DFT results

When a freestanding 1.78-nm-thick (110)-oriented thin film of Mo [Im-3m, cubic] (slab of 8 atomic layers, ordered F adlayer (7.1 atoms/nm²) on the top surface, 300 K, transport along [1-1-1]) is calculated with RPBE on rescaled r2SCAN geometries (remark: not checked against measurements), the ballistic conductance per width is 24.0 G₀/nm, the ballistic conductance per cross-sectional area is 1.04 ×10¹⁵ S/m², the ratio to the bulk's ballistic conductance per area is 0.849, the ratio to the bulk's conductivity (at the same constant relaxation time) is 0.621 and the ratio to the clean film's ballistic conductance (along the same crystal direction) is 0.786.
When the yttrium rhodium boride YRh3B2 [P6/mmm, hexagonal] (r2SCAN-optimized geometry) is calculated with PBEsol + Boltzmann transport with a constant mean free path (remark: not checked against measurements), the transverse orbital magnetoresistance Δρ/ρ (averaged over three axes, with field times mean free path at 100 T nm) is 1.3 %, the transverse orbital magnetoresistance Δρ/ρ (averaged over three axes, with field times mean free path at 1000 T nm) is 47 %, the longitudinal orbital magnetoresistance Δρ/ρ (averaged over three axes, with field times mean free path at 100 T nm) is 0.54 % and the longitudinal orbital magnetoresistance Δρ/ρ (averaged over three axes, with field times mean free path at 1000 T nm) is 14 %.
When the reaction B-N + NH3 → B-NH2 + H-N of one molecule with one B-N bond in amorphous sp²-BN (for cleavage of one 1.51 Å bond chosen for its low transition- and final-state energies, with attack on B bound to 3 N and the leaving N bridging 3 B at 105° and 135° to the cleaved bond) is calculated with PBE0-D3(BJ) on r2SCAN+rVV10 geometries (remark: not checked against measurements; the glass is a bond-switching model; the molecule is no longer intact at the start), the energy of the molecule beside the bond before it reacts (relative to the free gas and the empty glass) is -1.29 eV.
When the reaction GaCl* + F* + HCl(g) → GaCl2* + HF(g) at a top Ga atom (originally bonded to 3 N and 3 F) on GaN(0001), with three F for every four top Ga atoms (surface area of 1.40 nm² per cell) is calculated with r2SCAN+rVV10 (remark: not checked against measurements; the polar slab has an unscreened field), the reaction energy of the ligand's uptake is -0.37 eV.